DFT results

Formula; Space group; Method; Result
Sc2CrB6; Pbam; r2SCAN meta-GGA; "interband part of Im ε(ω) at a photon energy of 3 eV 15; interband part of Im ε(ω) at a photon energy of 5 eV 8.1"
TlHgIrF6; P-31c; r2SCAN meta-GGA; "Ir 5d electron count per atom (filled states) 6.9; normalized first moment of the occupied Ir 5d projected density of states about the VBM -2.00 eV; F 2p electron count per atom (filled states) 5.6; normalized first moment of the occupied F 2p projected density of states about the VBM -5.16 eV"
Rb5NpF9; Cmc21; r2SCAN+U; net magnetization 0.12 T
Ba2ScInS5; Cmc21; HSE06 hybrid DFT; calculated bandgap 2.83 eV
RaPa(PO4)2; C2/c; r2SCAN meta-GGA; "electron density-of-states effective mass 37 m_0; Nc at 300 K 5.7e+21 cm⁻³; separation between the lowest conduction band and the next one of the same spin 0.00 eV; DOS effective mass m*_DOS (holes) 29 m_0; 300 K effective density of valence-band states NV 4e+21 cm⁻³"
Zr2Co3Ge; P6_3/mmc; r2SCAN meta-GGA; "Zr 4d electron count per atom (filled states) 3.2; occupied Zr 4d band center relative to the Fermi level -2.47 eV; Co 3d electron count per atom (filled states) 7.9; occupied Co 3d band center relative to the Fermi level -1.84 eV; Ge 4s electron count per atom (filled states) 1.4; occupied Ge 4s band center relative to the Fermi level -9.78 eV"
PrMnGe; P4/nmm; r2SCAN meta-GGA; "volume-normalized absorption cross section of a small nanosphere in water (400–700 nm) 14 μm²/μm³; volume-normalized absorption cross section of a small nanosphere in water (700–1350 nm) 3.7 μm²/μm³"
La2MgIn2; P4/mbm; r2SCAN meta-GGA; bulk modulus 47 GPa